## CuRu5Y6 (Immm)
DFT-r2SCAN results
real dielectric function ε_1(633 nm): -4.2
ε_2 at 633 nm: 13

## C10H8CdN6Se2 (P21/c)
DFT-HSE06 results
theoretical minimum direct energy gap: 3.62 eV
theoretical band-gap energy (incl. SOC): 3.57 eV